Computed values

monoclinic KTl2InF4 in Pm was studied in rev-vdW-DF2 (remark: doubtful: it relaxed to a cell whose proportions differ from the given one's by over 8%), where its volume per atom equals 21.3 Å3/atom. Within vdW-DF-cx, BaVNiP2 in I-4m2 (remark: doubtful: it includes the strain energy of another functional's geometry) is found to have an E_form of -0.95 eV/atom. tetragonal AuIn2Sn in I-4m2 was studied in DFT-PBEsol, where its volume per atom equals 22.9 Å3/atom. Li3IrO4 in Cmmm was studied in SevenNet-l3i5 (machine-learned potential) (remark: not the ground state; without LO-TO splitting), where its ω_max(Γ) equals 683 cm^-1. Within DFT-HSE06, tetragonal TiAuIn2 in P4/mmm is found to have a DOS near E_F (about ±0.2 eV) of 0.462 states/eV per atom and a ⟨v_F⟩ of 5.237 10⁵ m/s. Within vdW-DF3-opt1, tetragonal AlB3N4 in P-4m2 is found to have a calculated minimum direct band gap of 3.474 eV. Within SOGGA11, cubic Rh2ZnAl in Fm-3m (uniaxially strained by +1% along [001]) is found to have a DOS near E_F (about ±0.2 eV) of 0.296 states/eV per atom, a ⟨v_F⟩ of 7.415 10⁵ m/s, an E_strained − E_unstrained of 0.694 meV atom⁻¹ and a uniaxial stress σ (positive in tension) of 1.873 GPa. Within DFT-HSE06, tetragonal NbGeAs in I4mm is found to have a volume per atom of 16.1 Å3/atom. monoclinic CSi7 in Pm was studied in GFN1-xTB (tight binding), where its volume per atom equals 18.9 Å3/atom. Within optB86b-vdW+U, LaMnSbO6 in P312 (-3% biaxial strain in the (10-10) plane, other dimensions held) is found to have a maximum local spin moment of 2.950 Bohr magnetons. tetragonal Ti6MoW3Al2 in I4mm was studied in PET-OMat-S (machine-learned potential), where its E_form equals -0.16 eV/atom. Within DFT-r2SCAN, Y3AlN in Pm-3m (+0.8% biaxial strain in the (111) plane) is found to have a volume per atom of 22.0 Å3/atom. orthorhombic Ba2La2Cu2S4TeSe in Amm2 was studied in DFT-HSE06, where its E_form equals -1.84 eV/atom. Within PBEsol+SOC, tetragonal Hf4CoAg in P4/mmm is found to have a net spin moment of 0.08 μB per atom. Within PET-OMat-S (machine-learned potential), VPt3 in Pm-3m (+1% uniaxial strain along [111]) is found to have an E_strained − E_unstrained of 1.380 meV atom⁻¹ and a uniaxial stress σ (positive in tension) of 2.970 GPa. hexagonal ordered YTe0.5S0.5 in P63/mmc was studied in DFT-r2SCAN, where its E_form equals -1.98 eV/atom.